Computed values

gas-phase reaction Al(N(CH3)2)2Cp → Al(N(CH3)2)Cp + N(CH3)2 | a collision-limit estimate on ωB97M-V//PBE0-D3(BJ) with Lindemann falloff (remark: not checked against measurements) | log10 of the upper-bound rate coefficient in s⁻¹ (300 °C, 100 Pa N2 buffer gas): -13.1
gas-phase reaction MoO3 → MoO2 + O | a collision-limit estimate on PBE0-D3(BJ) with Lindemann falloff (remark: not checked against measurements) | log10 of the upper-bound rate coefficient in s⁻¹ (300 °C, 100 Pa N2 buffer gas): -37.0
gas-phase reaction Mo(CH2CHCH2)Cp(CO)2 → MoCp(CO)2 + CH2CHCH2 | a collision-limit estimate on PBE0-D3(BJ) with Lindemann falloff (remark: not checked against measurements; a ground state's spin is unsure) | log10 of the upper-bound rate coefficient in s⁻¹ (300 °C, 100 Pa N2 buffer gas): -9.5
the gas-phase reaction WCl6 → WCl5 + Cl | a collision-limit estimate on r2SCAN-D4//PBE0-D3(BJ) with Lindemann falloff (remark: not checked against measurements; spin-orbit coupling is treated only roughly) | log10 of the upper-bound rate coefficient in s⁻¹ (300 °C, 100 Pa N2 buffer gas): -4.0
gas-phase reaction SiH4 → SiH3 + H | a collision-limit estimate on PBE0-D3(BJ) with Lindemann falloff (remark: not checked against measurements) | log10 of the upper-bound rate coefficient in s⁻¹ (300 °C, 100 Pa N2 buffer gas): -19.7